First-principles data

Q: What does DFT-PBEsol give for a (110) thin film of GaN (approximately 11 Å thick, with Al on the outermost Ga sites)?
A: The CBM depth below vacuum is 3.84 eV.

Q: What does DFT-PBEsol give for a MgZnSSe(11-20) slab [P3m1] (4.0 Å thick film)?
A: The CBM depth below vacuum is 3.27 eV.